DFT results

Task: estimate the mBEEF result for Pd6NiAu (P4/mmm) (no spin).
Answer: density of states N(E) averaged over approximately EF ± 0.4 eV 1.621 states/eV per atom